[BLYP] ZrMnIr (Imma) (remark: doubtful: it includes the strain energy of another functional's geometry): energy of formation = -0.6 eV per atom